Simulation summary

TaZrCrMo3 (R3m, no. 160) by DFT-HSE06 -> computed bandgap energy 0.00 eV